{"formula": "CdCl2-type NiO2", "xc": "r2SCAN+U+rVV10", "occupation n_3d per Ni atom": 7.9, "centre of gravity of the occupied Ni 3d states with respect to the top of the valence band [eV]": -3.51, "occupation n_2p per O atom": 4.7, "centre of gravity of the occupied O 2p states with respect to the top of the valence band [eV]": -2.90}
{"formula": "SrIrPdGe2", "sg": "I-4m2", "xc": "r²SCAN", "occupation n_5d per Ir atom": 8.2, "occupied Ir 5d band centre relative to EF [eV]": -3.06, "occupation n_4d per Pd atom": 9.3, "occupied Pd 4d band centre relative to EF [eV]": -3.93, "occupation n_4s per Ge atom": 1.5, "occupied Ge 4s band centre relative to EF [eV]": -9.22}
{"formula": "Ga27As26N", "sg": "F-43m", "xc": "r²SCAN", "occupation n_4p per As atom": 3.6, "centre of gravity of the occupied As 4p states with respect to the top of the valence band [eV]": -3.02, "occupation n_2p per N atom": 4.1, "centre of gravity of the occupied N 2p states with respect to the top of the valence band [eV]": -4.32}
{"formula": "ScCoGa", "sg": "P-62m", "xc": "r²SCAN", "occupation n_4p per Ga atom": 2.5, "occupied Ga 4p band centre relative to EF [eV]": -2.76}